Calculated properties

Q: What does DFT (r2SCAN) give for an O vacancy near the interface of amorphous La2O3 on amorphous SiO2 (2.2 Å into the amorphous La2O3 from interface 2, at a site bonded to 4 La) (remark: one site in one model; shallow levels aren't counted; a lower structure may be missing)?
A: The stable charge state at the VBM of amorphous La₂O₃ is 2 e and the defect charge state with the Fermi level at the conduction band edge of amorphous La₂O₃ is 0.00 e.

Task: estimate the hybrid DFT (HSE06) result for an O vacancy with added N near the interface of amorphous La2O3 on amorphous HfO2 (0.5 Å into the amorphous HfO2 from interface 1) (remark: one site in one model; shallow levels aren't counted; includes a wider rearrangement of the stack; a more oxidized form may be more stable).
Answer: stable charge state at the VBM of amorphous La₂O₃ 5 e and defect charge state with the Fermi level at the conduction band edge of amorphous La₂O₃ -1 e